Within GGA-PBEsol, Pb3GeO8 [Immm, no. 71] is found to have a Ge–neighbour distance averaged over the 6 closest atoms of 1.948 Å.